First-principles data

- Pb2Se5 (P21212, No. 18): HSE06 computed band gap 1.6 eV
- ordered GaSb0.5As0.5 (Pmn21, No. 31), (010)-oriented surface: r²SCAN+rVV10 ionization potential 4.7 eV
- HgCdI4 (P2/m): r2SCAN computed band gap 1.6 eV
- CrO6WY (P312, No. 149): r2SCAN density 6.39 g/cm³, energy above competing phases 37 meV/atom, cohesive energy 6.47 eV/atom
- Ta2Mo4C3N3 (Imm2): r2SCAN computed band gap 0.0 eV
- Al8Fe3Mg9O48Si12 (C2, No. 5): r²SCAN+U volume 9 Å³ per atom
- LiNbO3-type O3TiZn: r2SCAN volume 10 Å³ per atom
- Ga4P4SZn (R3m, No. 160), temperature: 300, grain: 20: Boltzmann equation in PET-MAD, on a structure that the potential relaxed and DFT didn't share of the lattice thermal conductivity that is tunnelling between modes at 300 K by the Boltzmann equation in a learned potential 0.60 %, share of the heat-carrying phonons' scattering that is by four-phonon collisions at 300 K by the Boltzmann equation in a learned potential 11.2 %, free path beyond which half of the heat is carried at 300 K by the Boltzmann equation in a learned potential 451.7 nm, lattice thermal conductivity along a at 300 K by the Boltzmann equation in a learned potential 34.30 W/(m K), lattice thermal conductivity along b at 300 K by the Boltzmann equation in a learned potential 34.30 W/(m K), lattice thermal conductivity along c at 300 K by the Boltzmann equation in a learned potential 30.11 W/(m K)
- Sr7Y2O10 (R-3m): r²SCAN+rVV10 net magnetic moment 0.0 μB per atom
- Bi4Cu3La3 (I-43d, No. 220): r2SCAN volume 26 Å³ per atom
- Mn2RhO6 (P42/mnm): r²SCAN+U net magnetic moment 0.0 μB per atom
- Ba3La2Te10 (I4/mmm, No. 139), (112)-oriented surface: r²SCAN+rVV10 surface energy 0.5 J/m²
- Ag2BeO4Si (I-4, No. 82): r2SCAN bulk modulus 141 GPa
- BF7S (I23, No. 197): r²SCAN+rVV10 shear modulus 2 GPa, Young's modulus 5 GPa
- BBr3Mo4S8 (P-6, No. 174): r²SCAN+rVV10 shear modulus 19 GPa, Young's modulus 48 GPa
- BTaW2 (Cmcm, No. 63), (131)-oriented surface: PBEsol surface energy 3.8 J/m²